Computed values

We ran HSE06 on LaGdV$_2$O$_6$ [P4/mmm] (remark: not the ground state; doubtful) and found that its magnetic moment is 1.1 μB/atom.
When Mg$_3$Cu$_2$O$_4$Cl$_2$ [I4/mmm] is calculated with rev-vdW-DF2, the formation energy is -1.6 eV/atom.
We ran LDA on a sheet of Al4TeSe2S (+1.5% biaxial strain in its plane) and found that its mean distance to the nearest neighbour is 2.427 Å, its height between the outermost atoms is 5.074 Å, its shortest distance from Te to its first shell of neighbours is 2.626 Å and its longest distance from Te to its first shell of neighbours is 2.652 Å.
We ran HSE06@PBE on 8H-SiC [P63mc] (+0.8% biaxial strain in the (0001) plane) and found that its theoretical smallest direct gap is 3.885 eV. In experiments on unstrained SiC (3C, F-43m), the smallest direct gap is 6.0 eV (298 K).